DFT results

self-supporting (110)-cut sheet of tetragonal anatase (I41/amd) TiO<sub>2</sub> made up of 8 layers of cations, without adsorbed species; r2SCAN+rVV10 (remark: the same calculation in HSE06 missed its lab check; the k-mesh can miss a band edge); ionisation energy (from the bulk band edge, mean of both faces): 7.20 eV